Computed values

IrLa4SSe2 in P2/m, neutral Ir vacancy, 32-site supercell, all Δμ = 0 relative to the elemental phases; PBEsol; defect formation energy 1.34 eV
CaI4Tl2 in C2/m, (100) slab, slab thickness = 13.0 Å; PBEsol; mean distance to the nearest neighbour 3.160 Å; distance between the film's outermost nuclei 10.61 Å; shortest distance between two atoms 3.038 Å
Sn2Ge13Si in Cm, neutral Sn interstitial, 32-atom cell, from the pure elements; SOGGA (remark: doubtful: it includes the strain energy of another functional's geometry); defect formation energy 2.61 eV
TiV5 in Cmmm, (100) slab, slab thickness = 6.5 Å; HSE03; density of states within about 0.2 eV of the Fermi level 1.207 states/eV per atom